Task: estimate the HSE06 result for KYSiSe₃S [P2₁, No. 4].
Answer: E_f -1.45 eV atom⁻¹

Task: estimate the PET-OMat-S (machine-learned potential) result for Ga₆PNAs₃Sb [Pm, No. 6].
Answer: arithmetic mean of the Voigt and Reuss shear moduli 34.94 GPa, Young's modulus (Voigt–Reuss–Hill average) 88.63 GPa, highest Γ-point phonon frequency of the simulation cell 530.0 cm-1, energy relative to the composition-weighted average of Ga₆P₂As₃Sb and Ga₆N₂As₃Sb in their Pmm2 forms 12.37 meV/atom, ν (Hill average) 0.268 and isotropic aggregate VP 4.632 km s⁻¹

Q: What does r2SCAN give for the point defect Va_C× (site 1 of 3) in Zr₈C₄O [P4̄m2, No. 115] (26-atom cell)?
A: The mean outward displacement of first-shell atoms from the defect site is 0.070 Å and the largest host-atom relaxation distance is 0.100 Å.

Q: What does PBEsol give for Pb substituting for In in InAlSb2 [R3m] (under -1% of biaxial strain in the (0001) plane ({111} on the underlying cubic axes), 1 in 7)?
A: The a is 4.440 Å, the cell parameter along the c axis is 22.38 Å, the average bond length at the dopant site (4 nearest neighbors) is 2.909 Å and the volumetric strain based on volume per atom is 1.375 %.

Task: estimate the HISS result for the (100) surface of Tl2ZnF4 [I4/mmm] (8.2 Å film).
Answer: valence band maximum below the vacuum level 7.58 eV

Task: estimate the PBEsol result for the point defect Li_Ag (site 7 of 8) in AuAg₈In₃ [P3m1, No. 156] (1 in 32) (remark: doubtful).
Answer: average DOS within approximately ±0.4 eV of the Fermi level 0.246 states/eV per atom

Q: What does PBEsol give for the (110) surface of Sc2CoGa [Fm-3m] (9.0 Å film) (remark: not the ground state)?
A: The average DOS within approximately ±0.2 eV of the Fermi level is 0.787 states/eV per atom and the largest on-site spin moment is 0.000 Bohr magnetons.

Q: What does PBEsol give for Sb substituting for Te in FrTe [Pbam] (1 in 16)?
A: The substitution energy E_sub is 1.36 eV.

Q: What does r2SCAN+rVV10 give for yttrium nickel borocarbide (100) [I4/mmm, No. 139] (5.3 Å film) (remark: doubtful: it includes the strain energy of another functional's geometry)?
A: The surface energy σ is 2.60 J m⁻².

Task: estimate the BEEF-vdW result for Cs₄IrRhBr₁₀ [I4/mmm, No. 139].
Answer: average DOS within approximately ±0.4 eV of the Fermi level 0.755 states/eV per atom, spin polarisation near the Fermi level -19.20 % and largest on-site spin moment 0.400 Bohr magnetons

Q: What does PET-OMat-S (machine-learned potential) give for MnNi4Ge [C2/m]?
A: The softest optical mode frequency at q = 0 (negative if unstable) is 147.6 cm-1.

Task: estimate the TASK result for an isolated sheet of Sb₂SSeI₂ [Pm, No. 6] (2 layers) (remark: doubtful).
Answer: valence band maximum below the vacuum level 5.81 eV

Q: What does r2SCAN give for the point defect Va_F× (next to 3 Li and 1 Mn) in Li₂MnF₅ [C2/c, No. 15] (32-atom cell, from the pure elements)?
A: The defect formation enthalpy ΔHf is 3.92 eV.

Q: What does r2SCAN+D3(BJ) give for TiSnS3Se [Cm]?
A: The average interlayer spacing is 5.926 Å.

Task: estimate the r2SCAN result for ZrIrGe [Pnma].
Answer: E_f -0.97 eV atom⁻¹

Task: estimate the r2SCAN result for Sc₅ZrIn₄ [P4/mmm, No. 123].
Answer: calculated bandgap 0.00 eV